Calculated properties

1. Zr4Co4ZnAg (C2/m): HISS volume per atom 16.1 Å³/atom